orthorhombic Rb<sub>5</sub>Sb<sub>2</sub>Br<sub>2</sub> (space group Cmce) by r2SCAN+rVV10 -> nearest neighbours (Sb–Sb) 2.79 Å, nearest neighbours (Rb–Br) 3.49 Å
monoclinic C<sub>6</sub>H<sub>16</sub>Cl<sub>2</sub>CuN<sub>8</sub>O<sub>2</sub>S<sub>2</sub> (space group P2<sub>1</sub>/c) by r2SCAN+rVV10 -> site moments (Cu) 0.57 μB, site moments (S) 0.05 μB
orthorhombic V<sub>2</sub>RuIr (space group Amm2) by r2SCAN meta-GGA -> states at Fermi level with spin-orbit coupling 0.59 per eV per atom, cohesive energy with spin-orbit coupling 5.89 eV/atom
triclinic C<sub>8</sub>H<sub>8</sub>O<sub>2</sub> (space group P-1) by r2SCAN+rVV10 -> formation energy -0.29 eV per atom
ScZr4Ru (space group C2/m) by r2SCAN meta-GGA -> elastic constant (C44) 51.8 GPa, elastic constant (C55) 46.4 GPa, elastic constant (C66) 44.5 GPa, elastic constant (C15) 6.6 GPa, elastic constant (C25) -1.7 GPa, elastic constant (C35) -8.7 GPa
cubic Na<sub>4</sub>LiPu<sub>3</sub>O<sub>12</sub> (space group Im-3m) by r2SCAN shifted to the HSE06 gap -> direct absorption at 589 nm 0.00 per μm, efficiency of an ideal solar cell 0.5 μm thick by direct absorption 8.4 %
triclinic C<sub>28</sub>H<sub>16</sub>Cu<sub>2</sub>F<sub>8</sub>N<sub>2</sub>O<sub>10</sub> (space group P-1) by r2SCAN+rVV10 -> elastic constant (C24) -2.4 GPa, elastic constant (C25) 8.8 GPa, elastic constant (C26) -1.6 GPa, elastic constant (C34) -9.6 GPa, elastic constant (C35) 3.1 GPa, elastic constant (C36) -2.1 GPa
hexagonal CsCeSe<sub>2</sub> (space group P6<sub>3</sub>/mmc) by r2SCAN+rVV10 -> volume 34.9 Å³ per atom
triclinic TlCoFe2Br8 (space group P1) by r2SCAN+U+rVV10 -> formation energy -0.69 eV per atom
MgTiIrIn (space group F-43m) by r2SCAN+SOC -> valence spin splitting 0.00 meV, conduction spin splitting 16 meV, conduction spin splitting coefficient α 0.14 eV Å
orthorhombic Rh<sub>3</sub>B (space group Imm2) by r2SCAN meta-GGA -> reflectance (450 nm) 67 %, reflectance (550 nm) 67 %, reflectance (633 nm) 67 %, reflectance (650 nm) 68 %
tetragonal YNi<sub>2</sub>Si<sub>3</sub> (space group I4/mmm) by r2SCAN meta-GGA -> formation energy -0.71 eV per atom
tetragonal Li<sub>2</sub>CaTiO<sub>4</sub> (space group I-42m) by r2SCAN meta-GGA -> quadrupole coupling size (Ca) 1.66 MHz, highest NQR line (Ca) 0.356 MHz, field gradient Vzz (Ti) 2.00 ×10²¹ V/m², field gradient's asymmetry (Ti) 0.00, quadrupole coupling size (Ti) 11.9 MHz, highest NQR line (Ti) 2.55 MHz
SrCaSi (space group P-62m) by r2SCAN meta-GGA -> states at the Fermi level per eV per atom of its element (Sr 4d) 0.004, states at the Fermi level per eV per atom of its element (Ca 3d) 0.004, states at the Fermi level per eV per atom of its element (Si 3p) 0.009
tetragonal VCoNiZn (space group P4mm) by r2SCAN meta-GGA -> mean spins with what they induce (V) 0.64 μB, mean spins with what they induce (Co) 1.46 μB
triclinic MoP<sub>4</sub>O<sub>12</sub> (space group P-1) by r2SCAN+U -> Curie Weiss temperature -6.0 K